When a neutral interstitial hydrogen atom (H_i) in GeTe2Y3 (#164) (24 atoms per supercell) is calculated with HSE12, the electronic DOS in a window of about ±0.4 eV centered on the Fermi energy is 0.251 states/eV per atom.

When an arsenic atom occupying a ruthenium lattice site (As_Ru) in Ru-Al compound Ru2Al3 (#139) (10% As doping) is calculated with vdW-DF2, the electronic DOS in a window of about ±0.4 eV centered on the Fermi energy is 0.315 states/eV per atom.